Simulation summary

Formula  Space group  Case  Theory  Thermopower S with 1e+18 carriers/cm³ at 900 K [μV/K]  Thermopower S with 1e+19 carriers/cm³ at 900 K [μV/K]  Thermopower S with 1e+20 carriers/cm³ at 900 K [μV/K]  Thermopower S with 1e+21 carriers/cm³ at 900 K [μV/K]
chalcopyrite lithium indium ditelluride  I-42d  hole carriers  r2SCAN with spin–orbit coupling  657  460  268  108